At the rev-vdW-DF2//r2SCAN+rVV10 level, the etch step (*CH2)SiF3 + HCl(g) → *CH3 + SiClF3(g) (HCl breaking the last Si-C back bond) on SiO2(101) surface in the α-cristobalite phase with a silanol number of 4.9 OH/nm² (single silanols) (simulation cell of 1.63 nm²) (remark: r2SCAN+rVV10 missed its lab check on barriers) shows an E_a (from the adsorbed state) of 2.05 eV, an E_TS (relative to separated reactants) of 1.62 eV and an energy barrier for the back reaction from the adsorbed product complex of 2.30 eV.

According to r2SCAN+rVV10, the reaction F* + H* → HF(g) (recombinative desorption) at two neighbouring top atoms (Ge-F and Ge-H) on otherwise H-covered Ge(111) (1.25 nm² cell) (remark: this method missed its lab check on barriers) has an E_a of 1.88 eV, a reverse barrier height with respect to the products in their adsorbed state of 0.22 eV and a maximum uphill energy along the full pathway through desorption, from any state to any later one of 2.07 eV.

At the r2SCAN+rVV10 level, the ligand transfer F* + TiBr4 → Br* + TiFBr3, which hands Br to a top La atom (originally bonded to 9 F) on (0001) facet of LaF3 (surface area of 1.33 nm² per cell) (remark: this method missed its lab check on barriers; a higher saddle may lie on the way; other bonds change too; the saddle may be that of another motion) shows an E_a from the adsorbed state of 0.37 eV, an E_TS relative to the separated reactants of -0.93 eV, an energy barrier of the back reaction from the adsorbed products of 0.77 eV and an effective activation energy E_a,eff (largest uphill climb from any state to a later one, desorption included) of 1.35 eV.

According to RPBE//r2SCAN+rVV10, the etch step (*O)2(*SiCl)SiCl + Cl2(g) → (*O)2SiCl2 + *SiCl2 (Cl2 breaking the Si-Si dimer bond; O inserted in two of its back bonds) on Si(100)-(2×1), with one Cl on each dimer atom (1.18 nm² cell) (remark: r2SCAN+rVV10 missed its lab check on barriers; a lower path may exist) has an E_a (from the adsorbed state) of 1.30 eV, an E_TS (relative to separated reactants) of 1.39 eV, a reverse activation energy of 2.64 eV and an E_a,overall (largest value of later-state energy minus earlier-state energy) of 1.39 eV.

According to HSE06-D3(BJ)//r2SCAN+rVV10, the etch step PF3(g) → F (on 3 Sr and 1 Ti) + PF2 (on 1 O and 2 Sr), with the surface's Ti-O, Sr-O and Sr-O parted (PF3 breaking its P-F bond) on bare SrO-terminated tetragonal SrTiO3(001) (surface area of 1.21 nm² per cell) (remark: not checked against measurements; the path starts from an adduct; the saddle covers only a later part of the step; the saddle may be that of another motion) has an activation barrier from the start of the path of 0.04 eV, an E_TS relative to the separated reactants of -2.84 eV and an overall barrier height, max(E_j − E_i) for state j after state i of 0.04 eV.

At the RPBE//r2SCAN+rVV10 level, the reaction O-H* + O-AlH2(NEtMe2)* → (O)2AlH(NEtMe2)* + H2 (later ligand exchange; following O-H* + AlH3(NEtMe2) → O-AlH2(NEtMe2)* + H2; the grafted Al is bonded to one O and one OH of the surface) on hydroxylated α-Al2O3(0001), with 15.3 bridging OH per nm² (in-plane supercell area of 1.37 nm²) (remark: r2SCAN+rVV10 missed its lab check on barriers) shows an E_a of 0.69 eV.

At the rev-vdW-DF2//r2SCAN+rVV10 level, the etch step CF3I(g) → CF2 (on 1 Al) + F (on 1 Al) + I (on 1 Al), where the CF2 is held only through its F, with no bond from its C to the surface (CF3I breaking its C-I bond) on bare AlN(10-10) (0.93 nm² cell) (remark: not checked against measurements) shows an E_a (from the adsorbed state) of 0.94 eV and an E_TS (relative to separated reactants) of -0.17 eV.

According to rev-vdW-DF2//r2SCAN+rVV10, the reaction O-InMe(dmp)* + H2O → O-In(OH)(dmp)* + CH4 (co-reactant's ligand exchange; following O-H* + InMe2(dmp) → O-InMe(dmp)* + CH4; the grafted In is bonded to two OH of the surface; dmp = 3-dimethylaminopropyl) on β-phase Ga2O3(010) surface after hydroxylation, with areal densities of 5.8 nm⁻² for terminal OH and 5.8 nm⁻² for bridging OH (A = 1.37 nm² per surface cell) (remark: r2SCAN+rVV10 missed its lab check on barriers; a higher saddle may lie on the way; the barrier may be largely the molecule's release from another site) has an E_a from the adsorbed state of 1.35 eV, a TS energy vs. separated reactants of 0.65 eV and a reverse barrier height with respect to the products in their adsorbed state of 1.56 eV.

At the HSE06-D3(BJ)//r2SCAN+rVV10 with a ωB97M-V cluster correction level, the reaction N-H* + Zr(MeCp)2Me(OMe) → N-Zr(MeCp)2(OMe)* + CH4 (first ligand exchange) on β-Si3N4(0001) with 6.0 NH2 and 6.0 NH per nm² (1.50 nm² cell) (remark: r2SCAN+rVV10 missed its lab check on barriers) shows an activation energy E_a measured from the adsorbed state of 1.86 eV, an energy of the transition state with respect to the infinitely separated reactants of 1.04 eV, a back-reaction barrier from the surface-bound products of 2.40 eV and a maximum rise in energy from any state to a later one on the full reaction and desorption profile of 1.86 eV.

At the rev-vdW-DF2//r2SCAN+rVV10 level, the reaction NH3 → NH2* + H* (dissociative adsorption) on bare wurtzite ZnO(10-10) (in-plane supercell area of 1.34 nm²) (remark: r2SCAN+rVV10 missed its lab check on barriers) shows an activation energy E_a measured from the adsorbed state of 0.89 eV, an energy of the transition state with respect to the infinitely separated reactants of -0.48 eV and a reverse activation energy of 0.07 eV.

At the rev-vdW-DF2//r2SCAN+rVV10 level, the reaction OH* + MeOH → OMe* + H2O (surface group's replacement) on hydroxylated monoclinic HfO2(-111), with 2.3 terminal OH and 2.3 bridging OH per nm² (1.31 nm² cell) (remark: not checked against measurements; the barrier may be largely the molecule's release from another site) shows an activation energy E_a measured from the adsorbed state of 0.38 eV, an energy of the transition state with respect to the infinitely separated reactants of -0.94 eV, a back-reaction barrier from the surface-bound products of 0.08 eV and a maximum rise in energy from any state to a later one on the full reaction and desorption profile of 1.30 eV.

At the RPBE//r2SCAN+rVV10 level, the etch step (*NH)(*O)Si(OH)2 + H2O(g) → (*O)Si(OH)3 + *NH2 (H2O breaking the Si-N back bond, with a neighbouring group of the surface as the proton's relay; once the site has reacted with 1 H2O) on amorphous Si2N2O with surface concentrations [NH2] = 1.7 nm⁻², [OH] = 3.4 nm⁻² and [NH] = 3.4 nm⁻² (initial d(Si-O) = 1.62, 1.63, 1.66 Å and d(Si-N) = 1.71 Å at the reacting Si, 1.71 Å bond broken, cell area 1.18 nm²) (remark: r2SCAN+rVV10 missed its lab check on barriers; its edge-sharing tetrahedra may be unusually reactive; one patch of a glass that a learned potential made; one site of one small amorphous model; the surface is metastable, as it has a lower form) shows an E_a (from the adsorbed state) of 2.49 eV, an E_TS (relative to separated reactants) of 2.05 eV and a reverse activation energy of 0.72 eV.